Calculated properties

We ran DFT (r2SCAN) on Ta6NbGe (space group I212121) and found that its net moment is 0.00 μB/atom.